PBEsol on r²SCAN geometries run on trimolybdenum silicide (Mo3Si) [Pm-3n], Y diffusion via vacancies, occupying the Mo lattice site, associated with a missing Mo atom (remark: not checked against measurements; activation energies built on it missed their lab check) finished: migration energy along [010] = 4.43 eV, upper bound on the migration barrier for three-dimensional diffusion = 4.48 eV, energy of the highest solute–vacancy exchange transition state above the lowest-energy solute–vacancy pair = 4.43 eV
PBEsol on r²SCAN geometries run on ScAl [Pm-3m], Ta diffusion via vacancies, occupying the Sc lattice site, associated with a missing Sc atom (remark: not checked against measurements; activation energies built on it missed their lab check) finished: migration barrier in all three dimensions = 1.82 eV, energy of the highest solute–vacancy exchange transition state above the lowest-energy solute–vacancy pair = 1.82 eV
optB86b-vdW on r²SCAN geometries run on tantalum disilicide (TaSi2) [P6222], interstitial Os diffusion (remark: not checked against measurements) finished: migration energy along [001] = 2.08 eV, migration barrier in all three dimensions = 2.18 eV, highest saddle-point energy along the Os diffusion path relative to bulk Os = 5.39 eV
RPBE run on diffusion of the substitutional Ti–V_Ni complex along the [1-10]-axis Σ3 (111) symmetric tilt grain boundary of NiAl (CsCl type) (remark: not checked against measurements; the defect's lowest form includes an antisite, and might come apart; a path might leave an antisite behind; a lower path may exist) finished: migration energy along [1-10] = 2.16 eV, migration energy along [11-2] = 2.16 eV, lowest activation energy for migration along the boundary minus that in the bulk = -0.31 eV, migration barrier in the easiest direction minus the bulk's, plus the segregation energy = -1.36 eV
r2SCAN run on diffusion of the substitutional Si–V_Rh complex along the [1-10]-axis Σ3 (112) symmetric tilt grain boundary of RhAl (CsCl type) (remark: not checked against measurements; the defect's lowest form includes an antisite, and might come apart; a path might leave an antisite behind) finished: migration energy along [1-10] = 3.65 eV, migration energy along [11-1] = 3.90 eV, lowest activation energy for migration along the boundary minus that in the bulk = 0.11 eV, migration barrier in the easiest direction minus the bulk's, plus the segregation energy = -1.66 eV
r2SCAN run on niobium disilicide (NbSi2) [P6222], interstitial vanadium diffusion (remark: not checked against measurements) finished: migration barrier in all three dimensions = 1.10 eV, highest saddle-point energy along the V diffusion path relative to bulk V = 4.40 eV
DD-PBE0 run on diffusion of the O self-interstitial along the Σ13 (510)[001] symmetric tilt grain boundary in rock-salt MgO, charge -2 (remark: the same calculation in r2SCAN missed its lab check; no finite-size charge correction; a carrier is delocalized, so it depends on the cell's size; not relaxed in its magnetic state; may depend on the cell's width) finished: migration energy along [1-50] = 5.55 eV, lowest activation energy for migration along the boundary minus that in the bulk = 0.17 eV
optB86b-vdW on r²SCAN geometries run on HfN [Fm-3m], Mg migration by the interstitial mechanism (remark: not checked against measurements) finished: migration barrier in all three dimensions = 1.77 eV, highest saddle-point energy along the Mg diffusion path relative to bulk Mg = 11.31 eV
RPBE run on diffusion of the pair of substitutional Cl and a vacancy on Ir sites along the Σ3 (112)[1-10] symmetric tilt grain boundary in CsCl-type IrAl (remark: not checked against measurements; a lower path may exist) finished: migration energy along [1-10] = 4.64 eV
RPBE on r²SCAN geometries run on Cu [Fm-3m], Rh migration by the vacancy mechanism, on Cu's site, paired with a vacancy of Cu (remark: not checked against measurements) finished: migration barrier in all three dimensions = 1.13 eV, energy of the highest solute–vacancy exchange transition state above the lowest-energy solute–vacancy pair = 1.13 eV, solute–vacancy binding energy (positive = attractive) = 0.00 eV
r2SCAN run on molybdenum phosphide (MoP) [P-6m2], Ir diffusion via vacancies, occupying the P lattice site, associated with a missing P atom (remark: not checked against measurements; an upper bound; activation energies built on it missed their lab check) finished: migration energy in the (001) plane = 1.92 eV, upper bound on the migration barrier for three-dimensional diffusion = 3.33 eV, energy of the highest solute–vacancy exchange transition state above the lowest-energy solute–vacancy pair = 1.21 eV
RPBE on r²SCAN geometries run on Ta4N5 [I4/m], Sb migration by the interstitial mechanism (remark: not checked against measurements; a lower, disordered structure isn't counted; a lower resting form isn't counted; a lower path may be missing) finished: migration energy along [001] = 3.86 eV, upper bound on the migration barrier for three-dimensional diffusion = 4.18 eV, highest saddle-point energy along the Sb diffusion path relative to bulk Sb = 10.97 eV, diffusion barrier between interstitial sites, excluding paths that rest on a host atom's site = 3.53 eV
r2SCAN run on OsAl [Pm-3m], Cu diffusion via vacancies, occupying the Os lattice site, associated with a missing Os atom (remark: not checked against measurements; an upper bound; activation energies built on it missed their lab check) finished: migration barrier in all three dimensions = 3.08 eV, energy of the highest solute–vacancy exchange transition state above the lowest-energy solute–vacancy pair = 2.04 eV
HSE06 on r²SCAN geometries run on vanadium aluminum carbide (V2AlC) [P63/mmc], Ag diffusion via vacancies, occupying the Al lattice site, associated with a missing Al atom (remark: not checked against measurements; a hybrid on so coarse a k-mesh is unreliable in a metal; activation energies built on it missed their lab check) finished: migration energy in the (001) plane = 0.78 eV
RPBE on r²SCAN geometries run on RhSi [Pnma], Os migration by the vacancy mechanism, on Rh's site, paired with a vacancy of Rh, axes b < a < c (remark: not checked against measurements; activation energies built on it missed their lab check) finished: migration energy along [010] = 3.01 eV, in-plane (001) migration barrier, upper bound = 3.11 eV, upper bound on the migration barrier for three-dimensional diffusion = 3.87 eV, energy of the highest solute–vacancy exchange transition state above the lowest-energy solute–vacancy pair = 3.01 eV
HSE06 run on rhombohedral perovskite lanthanum aluminum oxide, interstitial Ge diffusion, path: the lowest for long-range travel, charge 0 (remark: depends on the cell's size; not checked against measurements) finished: diffusion barrier = 1.92 eV
PBEsol run on diffusion of the N vacancy along the Σ13 (510)[001] symmetric tilt grain boundary in rock-salt TiN (remark: not checked against measurements) finished: migration energy along [001] = 1.63 eV, migration energy along [1-50] = 3.02 eV, lowest activation energy for migration along the boundary minus that in the bulk = -2.08 eV, migration barrier in the easiest direction minus the bulk's, plus the segregation energy = -2.14 eV
PBEsol on r²SCAN geometries run on iridium monosilicide (IrSi) [Pnma], interstitial Cu diffusion, lattice parameters b < a < c (remark: not checked against measurements) finished: migration energy along [010] = 1.01 eV, migration energy in the (100) plane = 1.58 eV, migration barrier in all three dimensions = 1.58 eV, highest saddle-point energy along the Cu diffusion path relative to bulk Cu = 2.60 eV
PBEsol run on diffusion of the substitutional Zn–V_Ru complex along the [1-10]-axis Σ3 (112) symmetric tilt grain boundary of RuAl (CsCl type) (remark: not checked against measurements) finished: migration energy along [1-10] = 2.49 eV
r2SCAN run on disilicon dinitride oxide (Si2N2O) [Cmc21], interstitial Zn diffusion, path: the lowest for long-range travel along one line, charge +2 (remark: not checked against measurements) finished: diffusion barrier = 0.65 eV, migration volume ΔV_m = ∂E_m/∂P = 12.6 Å3, slope of migration energy vs. tensile biaxial strain in the (001) plane = -176 meV/%, change in migration barrier per unit tensile strain, uniaxial stress along [100] = 14 meV/%
RPBE on r²SCAN geometries run on Mo3Al [Pm-3n], In diffusion via vacancies, occupying the Mo lattice site, associated with a missing Mo atom (remark: not checked against measurements; an upper bound; activation energies built on it missed their lab check) finished: migration energy along [010] = 3.85 eV, upper bound on the migration barrier for three-dimensional diffusion = 4.17 eV, energy of the highest solute–vacancy exchange transition state above the lowest-energy solute–vacancy pair = 2.48 eV
PBEsol on r²SCAN geometries run on Nb4N3 [I4/mmm], interstitial Mg diffusion (remark: not checked against measurements) finished: migration energy in the (001) plane = 2.66 eV, migration barrier in all three dimensions = 3.39 eV, highest saddle-point energy along the Mg diffusion path relative to bulk Mg = 9.44 eV
PBEsol on r²SCAN geometries run on Ta2AlC [P63/mmc], interstitial Nb diffusion (remark: not checked against measurements) finished: migration energy in the (001) plane = 1.19 eV, upper bound on the migration barrier for three-dimensional diffusion = 6.71 eV, highest saddle-point energy along the Nb diffusion path relative to bulk Nb = 4.04 eV
r2SCAN run on ruthenium monosilicide (RuSi) [Pm-3m], Al diffusion via vacancies, occupying the Ru lattice site, associated with a missing Ru atom (remark: not checked against measurements; an upper bound; activation energies built on it missed their lab check) finished: migration barrier in all three dimensions = 3.92 eV, energy of the highest solute–vacancy exchange transition state above the lowest-energy solute–vacancy pair = 1.40 eV